DFT results

crystal	system	theory	remark	per-cell infrared absorption intensity for light polarized normal to the surface [km/mol]
amorphous InGaZnO4 slab bearing 6.9 OH per square nanometer of surface	band of the O-H stretch of hydrogen-bonded OH bonded to Ga and In (the higher in wavenumber of 2 such; one mode per cell) at the reacting site before the step O-H* + O-WF5* → (O)2WF4* + HF (earlier: WF6 binds at O-H and loses F as HF), supercell cross-section 1.2 nm²	r2SCAN+rVV10	not checked against measurements; one small patch, and a learned potential made the glass	10